DFT results

bare TiN(100), Cl atom (bonded to Ti of the surface; one of 2 alike) of reacted GaCl3 (split into ClGa (on Ti) and 2 × Cl (on Ti)), coverage 0.86 per nm² / r2SCAN+rVV10 (remark: other products may be lower) / bond length Cl-Ti (to the surface) 2.44 Å / height above the adsorbate-free surface's top heavy atom 2.4 Å
OH-terminated amorphous Ta2O5 (4.7 OH nm⁻²), Cl atom (in Cl3Ti; bonded to Ti; accepting an H bond from O; one of 3 alike) of the adsorbed product of the step O-H* + TiCl4 → O-TiCl3* + HCl, coverage 0.79 per nm² / r2SCAN+rVV10 (remark: one small patch, and a learned potential made the glass; the surface is metastable, as it has a lower form; the product may have lower forms) / bond length Cl-Ti 2.28 Å / hydrogen-bond length from H to its acceptor (accepted from O) 2.20 Å / height above the adsorbate-free surface's top heavy atom -0.1 Å
bare (101) surface of anatase TiO2, Cl atom (bonded to Ti of the surface) of reacted SiCl4 (split into Cl3Si (on O and Ti) and Cl (on Ti)), coverage 0.86 per nm² / r2SCAN+rVV10 (remark: other products may be lower) / bond length Cl-Ti (to the surface) 2.25 Å / height above the adsorbate-free surface's top heavy atom 1.5 Å